Calculated properties

[DFT-r2SCAN] intermetallic Mg₂Zr₇Pt (P4/mmm, No. 123) (remark: the magnetic order is undecided): maximum local magnetic moment = 0.39 Bohr magnetons, saturation magnetisation μ_0M_s = 0.08 T, magnitude of the spin polarization at the Fermi level = 3 %, E(lowest non-FM order) − E(FM) = -0.1 meV per magnetic atom
[r2SCAN+rVV10] GeSbI₂ (P-3m1, No. 164): D_calc = 5.25 g/cc, signed distance to the hull of all other phases (positive above) = 38 meV per atom, cohesive energy Ec = 2.65 eV atom⁻¹